First-principles data

At the r2SCAN+U level, Cu2FeCrO4 (P-3m1) shows a mean Bader charge (Cu) of 0.60 e, a mean Bader charge (Fe) of 1.91 e, a mean Bader charge (Cr) of 1.85 e and a mean Bader charge (O) of -1.24 e.
According to DFT-HSE06, Ca11(CN2)2N6 (P4_2/mnm) has a calculated band gap of 1.63 eV.
According to DFT-r2SCAN, Mg6RhIn2 (P-62m) has a bulk modulus of 53 GPa.
At the DFT-r2SCAN level, Ta5Ru6In (P2/m) shows a mean interband ε2 from 800 to 2500 nm of 34.
At the DFT-r2SCAN level, BaPd2O4 (I41/a) shows a quadrupole coupling size (O) of 4.26 MHz and a highest NQR line (O) of 1.26 MHz.
According to DFT-r2SCAN, Zr2CoRu5B2 (P4/mbm) has a formation energy of -0.53 eV per atom.
At the r2SCAN+rVV10 shifted to the HSE06 gap level, Cs3RbHg2Cl8 (P-3m1) shows an onset of direct absorption at 1 per μm of 4.53 eV, a calculated onset above band gap of 0.01 eV, an onset of direct absorption at 10 per μm of 4.96 eV, a direct absorption at 589 nm of 0.00 per μm and an efficiency of an ideal solar cell 0.5 μm thick by direct absorption of 0.0 %.
According to DFT-HSE06, Eu5Cr2O12 (C2/m) has a calculated band gap of 0.50 eV.